DFT results

With CAM-B3LYP, we obtain for tetragonal HgIn2Te4 (I-42m) (using the r2SCAN-rVV10 relaxed structure) a theoretical E_gap of 3.42 eV. Measurements on it find a band gap of 0.9 eV (defect stannite, single crystal, 300 K, direct, E perpendicular to c, electroreflectance).